## amorphous In2O3, O atom (bonded to 3 In; 2.73 Å from the defect) at interstitial H (charge -1; as H on metal; nearest metals In at 1.8 Å, In at 2.0 Å, In at 3.1 Å, In at 3.4 Å and In at 3.4 Å)
r2SCAN results
remark: not checked against measurements; a learned potential made the glass; usually not the lowest form at this charge; includes a lasting rearrangement of the glass; without the cell's charged background, about 0.2 eV higher per unit of positive charge; with the core hole its sign may differ
initial-state ΔBE(O 1s) vs. the O mean in the defect-free film: -0.17 eV
initial-state oxygen 1s core-electron binding energy minus that of the same atom without the defect: -0.12 eV

## bare NiSi(010), in the setting Pnma, whose b is the shortest axis, Cl atom (bonded to Si, and to Ni of the surface; one of 2 alike) of intact adsorbed SiHCl3, coverage 0.89 per nm²
PBEsol ΔSCF on r²SCAN+rVV10 geometries results
remark: its lab check passed, but had no case like this; the thin slab distorts; the surface is metastable, as it has a lower form; at best metastable, as a reacted form is lower
Cl 2p3/2 core-electron binding energy (CEBE) from EF on a scale anchored to one measured line: 198.58 eV

## β-Si3N4(0001) surface with 6.0 NH2/nm² and 6.0 NH/nm², reaction N-H* + SiH3(NSi2H6) → N-SiH2(NSi2H6)* + H2 (first ligand exchange), cell cross-section 1.50 nm² parallel to the surface
HSE06-D3(BJ)//r²SCAN+rVV10 results
remark: not checked against measurements
adsorption energy before reaction, E(adsorbed) − E(separated): -0.60 eV
reaction energy from separated reactants to separated products: -0.91 eV
best-site reaction energy including product desorption, from separated reactants to separated products (best of the sites found): -1.08 eV
reaction energy ΔE, separated reactants → adsorbed products (before desorption): -0.85 eV

## Th2S3-type Ti2O3
r²SCAN+rVV10//rev-vdW-DF2 results
remark: not checked against measurements
heat of formation at 298 K from solid titanium and O2 gas at 1 bar, with harmonic phonons: -3.240 eV atom⁻¹

## cleavage of the In–O bond by aqueous F⁻ in the In(OH)2(H2O)-OIn(OH)2(H2O) cluster model of In2O3, 3 additional explicit waters, etchant concentration 1 mol/L, via initial coordination of the entering group to the metal
r²SCAN-D4/SMD//B3LYP-D4 results
remark: this method missed its lab check; the metal has fewer neighbors than in many solids, so may react far more easily than its film; the metal may hold too few waters; ωB97M-V's barriers on metals are below measured ones; forms with a further bridge, which can be much lower, were left out
Δ‡G at 25 °C (greatest increase from the reactants or any preceding local minimum): 28.3 kJ mol⁻¹
log10 of the Eyring rate constant per bond (s⁻¹) at 25 °C and 1 M etchant: 7.8

## Mo/N-terminated β-Mo2N(001) with adsorbed MoO(HCl)(NH)Cl
RPBE//rev-vdW-DF2 results
remark: the same calculation in rev-vdW-DF2 missed its lab check; some starts fell apart, so it may be short-lived
ΔE_form, energy zero set by solid Mo and HCl, NH3, H2O and H2 gases: -1.58 eV

## wurtzite GaN (P63mc), Ga on N's site, charge 0, spin 1, about C3v symmetry, nucleus: Ga with 3 N at 1.96 to 1.97 Å and 1 Ga at 2.22 Å, 2.22 Å from the atom with the most spin
HSE06 results
⁶⁹Ga quadrupolar coupling constant CQ: -24.0 MHz
ηQ: 0.00
integrated spin magnetization in the atom's Voronoi volume: 0.006 electrons
integrated s spin density inside the atomic PAW sphere: -0.008 electrons
p-projected spin magnetization within the atom's PAW sphere: -0.010 electrons
Nd↑ − Nd↓ in the atom's PAW sphere: 0.008 electrons

## single Na atom on suspended single-layer GaS with one V_S in the top face
HSE06+rVV10 on r²SCAN+rVV10 geometries results
remark: not checked against measurements
penetration barrier from above, relative to the landing site: 3.10 eV
energy barrier for penetration through the sheet from below, measured from the landing site: 3.23 eV